Computed values

DFT (PBE) run on H2N–Si(O)–Si(NH)–NH2 dimer with NH inserted into the dimer bond (−1% applied strain) finished: strain and crowding energy = 1.58 eV per dimer, ionisation energy = 3.37 eV
DFT (PBE) run on −1%-strained surface terminated by HS–Si–Si(NH)–OCH3 dimers finished: strain and crowding energy = 1.01 eV per dimer, ionisation energy = 3.89 eV
DFT (PBE) run on surface composed of Br–Si–CH2–Si–F dimers finished: strain and crowding energy = 0.61 eV per dimer, ionisation energy = 5.26 eV
DFT (PBE) run on HS–Si(μ-O)Si(O)–NH2 dimer subjected to +0.5% strain finished: strain and crowding energy = 0.45 eV per dimer
DFT (PBE) run on surface with H3CO–Si(O)(O)–Si–H dimers under −1% strain finished: strain and crowding energy = 0.73 eV per dimer, ionisation energy = 3.95 eV
DFT (PBE) run on H3C–Si(NH)–O–Si–OCH3 dimers at +1.5% strain finished: strain and crowding energy = 0.81 eV per dimer, ionisation energy = 3.63 eV
DFT (PBE) run on NC–Si–NH–Si(O)–PH2 dimers at −1% strain finished: strain and crowding energy = 1.35 eV per dimer, ionisation energy = 5.70 eV
DFT (PBE) run on surface of HO–Si(NH)–NH–Si–NH2 dimers strained by −1% finished: strain and crowding energy = 0.97 eV per dimer, ionisation energy = 3.16 eV
DFT (PBE) run on H2N–Si–NH–Si–OH dimers at +0.5% strain finished: strain and crowding energy = -0.09 eV per dimer
DFT (PBE) run on Cl–Si(NH)–O–Si–OH dimer under +2% strain finished: strain and crowding energy = 0.50 eV per dimer
DFT (PBE) run on surface with HS–Si(O)–Si–OH dimers finished: strain and crowding energy = 0.90 eV per dimer, ionisation energy = 4.86 eV
DFT (PBE) run on F-Si(NH)-O-Si-CN surface dimer finished: strain and crowding energy = 0.95 eV per dimer, ionisation energy = 7.21 eV